Simulation summary

Compound & Case & Method & Remark & Result \\
\hline
Si(100)-(2×1):Br with one Br on each dimer atom & etch step (*Si)2(*SiBr)SiBr + H(g) → Si-H-Si, with the radical bridging the two atoms whose bond has parted (H• breaking the Si-Si back bond), 1.18 nm² surface cell & r2SCAN+rVV10 & the saddle covers only a later part of the step & zero-point correction to the activation barrier (from the start of the path) -0.01 eV; zero-point correction to the transition-state energy (relative to the separated reactants) 0.15 eV \\
amorphous SiO2 with 4.1 F per nm² & etch step (*O)2SiF2 + CF2(g) → (*O)SiF2-CF2-*O (CF2 inserting into the Si-O back bond), at a site with one Si that starts bonded to F at 1.56, F at 1.58, O at 1.60 and O at 1.61 Å, whose 1.61 Å bond breaks, 1.45 nm² cell & r2SCAN+rVV10 & one patch of a glass that a learned potential made; one site of one small amorphous model; the surface is metastable, as it has a lower form & zero-point correction to the activation barrier (from the adsorbed state) 0.03 eV; zero-point correction to the transition-state energy (relative to the separated reactants) 0.06 eV; zero-point correction to the adsorption energy before reaction 0.04 eV; zero-point correction to the reaction energy (from the separated reactants to the product) 0.11 eV \\